gas-phase ligand exchange between Al(CH3)2Cl and SnCl4 to form Al(CH3)Cl2 and Sn(CH3)Cl3 by PBE0-D3(BJ)//ωB97X-D3(BJ) (remark: not checked against measurements) => H(TS) − H(separated reactants) at 298 K on the singlet (S = 0) surface -11.4 kJ/mol
the reaction N2O* → N2* + O* on Ir(111) precovered with 1.9 hfac per nm², 1.61 nm² cell, hfac: hexafluoroacetylacetonate by harmonic transition-state theory on r²SCAN+rVV10//rev-vdW-DF2 (remark: the same calculation in rev-vdW-DF2 missed its lab check on clean surfaces' barriers) => decadic logarithm of the forward rate coefficient in s⁻¹ at 200 °C 11.6, decadic logarithm of the forward rate coefficient in s⁻¹ at 300 °C 11.9, decadic logarithm of the forward rate coefficient in s⁻¹ at 400 °C 12.2, log10(k_rev/s⁻¹) at 300 °C, per site at unit coverages -7.7, base-10 logarithm of the reaction probability per incident gas molecule at 300 °C, if not blocked by the layer 0.0